Computed values

Q: What does r²SCAN give for wurtzite indium mononitride (+0.75% biaxial strain in the (0001) plane)?
A: The strain-induced change in total energy is 1.278 meV per atom and the direction-averaged in-plane stress σip (positive for tension) is 1.917 GPa.

Task: estimate the r²SCAN result for orthorhombic Ag2HgGeSe4 (Pmn21, orthorhombic) (+2% biaxial strain in the (001) plane).
Answer: strain-induced change in total energy 4.636 meV per atom and direction-averaged in-plane stress σip (positive for tension) 1.450 GPa

Q: What does GGA-PBEsol give for Hf3NbO8 (Cmmm) (+1% uniaxial strain along [001])?
A: The strain-induced change in total energy is 0.648 meV per atom and the uniaxial stress (tension positive) is 2.119 GPa.

Task: estimate the r²SCAN result for rhombohedral Ga2B5N6P (R3m, rhombohedral) (+2% biaxial strain in the (0001) plane, other dimensions held).
Answer: strain-induced change in total energy 11.08 meV per atom and direction-averaged in-plane stress σip (positive for tension) 10.93 GPa